{"formula": "RuSn2", "sg": "I4/mcm", "case": "+1.6% biaxial strain in the (100) plane", "xc": "HSE06 hybrid DFT", "electronic DOS in a window of about ±0.2 eV centered on the Fermi energy [states/eV per atom]": 0.460, "energy relative to the unstrained structure [meV per atom]": 7.911, "average in-plane stress (tensile positive) [GPa]": 4.032}
{"formula": "V2TaSn", "sg": "Cmcm", "case": "-1.5% biaxial strain in the (001) plane", "xc": "r2SCAN meta-GGA", "electronic DOS in a window of about ±0.2 eV centered on the Fermi energy [states/eV per atom]": 0.800, "energy relative to the unstrained structure [meV per atom]": 7.401, "average in-plane stress (tensile positive) [GPa]": -4.797}
{"formula": "Au-Ag-Ni-In compound Au2AgNiIn2", "sg": "C2", "xc": "r2SCAN+SOC", "electronic DOS in a window of about ±0.2 eV centered on the Fermi energy [states/eV per atom]": 0.407}
{"formula": "Y-Cu-Al compound Y3CuAl5", "sg": "P-62m", "xc": "r2SCAN meta-GGA", "electronic DOS in a window of about ±0.2 eV centered on the Fermi energy [states/eV per atom]": 0.388}
{"formula": "Nb-Cu compound NbCu3", "sg": "Pm-3m", "xc": "rVV10", "electronic DOS in a window of about ±0.2 eV centered on the Fermi energy [states/eV per atom]": 1.778, "⟨v_F⟩ [10⁵ m/s]": 1.975}
{"formula": "V-Ag-Cu compound V2AgCu", "sg": "P4mm", "xc": "DFT (PBEsol)", "electronic DOS in a window of about ±0.2 eV centered on the Fermi energy [states/eV per atom]": 1.059, "⟨v_F⟩ [10⁵ m/s]": 2.668, "directionally averaged bare plasma frequency [eV]": 4.436, "intraband plasma energy for polarisation parallel to the basal plane [eV]": 4.717, "intraband plasma energy for polarisation parallel to the c axis [eV]": 3.814, "product of resistivity and electron mean free path, averaged over directions [10⁻¹⁶ Ω m²]": 8.077}
{"formula": "CdBi2SiN4", "sg": "I-42m", "case": "pressure: 10 GPa", "xc": "DFT-LDA", "electronic DOS in a window of about ±0.2 eV centered on the Fermi energy [states/eV per atom]": 0.105}
{"formula": "Ge2SiC", "sg": "P-4m2", "xc": "DFT (PBEsol)", "electronic DOS in a window of about ±0.2 eV centered on the Fermi energy [states/eV per atom]": 0.069}
{"formula": "scandium cobalt boride ScCo3B2", "sg": "P6/mmm", "xc": "PBEsol+SOC", "electronic DOS in a window of about ±0.2 eV centered on the Fermi energy [states/eV per atom]": 0.531}
{"formula": "Mo-Pd-Ir compound Mo2Pd5Ir", "sg": "Amm2", "case": "+1.12% shear, axes [100] and [001]", "xc": "LDA (VWN)", "electronic DOS in a window of about ±0.2 eV centered on the Fermi energy [states/eV per atom]": 0.801}
{"formula": "ScZrRh2", "sg": "Fm-3m", "xc": "SCAN", "electronic DOS in a window of about ±0.2 eV centered on the Fermi energy [states/eV per atom]": 0.751, "⟨v_F⟩ [10⁵ m/s]": 4.621}
{"formula": "yttrium copper manganese germanide YCuMnGe2", "sg": "I-4m2", "case": "+0.75% strain applied along the [110] axis", "xc": "HSE06 hybrid DFT", "electronic DOS in a window of about ±0.2 eV centered on the Fermi energy [states/eV per atom]": 0.307, "spin polarization near the Fermi level [%]": -45.59, "maximum spin magnetic moment on a single atom [Bohr magnetons]": 4.075, "energy relative to the unstrained structure [meV per atom]": 0.403, "axial stress under uniaxial loading (tensile positive) [GPa]": 0.969}
{"formula": "NbSi4GeC4", "sg": "Cm", "xc": "HSE06 hybrid DFT", "electronic DOS in a window of about ±0.2 eV centered on the Fermi energy [states/eV per atom]": 0.180}
{"formula": "tau-MnAl", "case": "(110) plane strained biaxially by -2.4%", "measured": "unstrained MnAl (τ, P4/mmm): ordered moment 1.94 μB (for Mn)", "xc": "HSE03", "electronic DOS in a window of about ±0.2 eV centered on the Fermi energy [states/eV per atom]": 0.383, "spin polarization near the Fermi level [%]": -49.38, "maximum spin magnetic moment on a single atom [Bohr magnetons]": 3.846}
{"formula": "iridium palladium silicide IrPdSi2", "sg": "Pmn21", "xc": "HSE06 hybrid DFT", "electronic DOS in a window of about ±0.2 eV centered on the Fermi energy [states/eV per atom]": 0.110}
{"formula": "Ag-Zn-In compound Ag2ZnIn", "sg": "I-4m2", "xc": "optB88-vdW", "electronic DOS in a window of about ±0.2 eV centered on the Fermi energy [states/eV per atom]": 0.331, "⟨v_F⟩ [10⁵ m/s]": 9.466}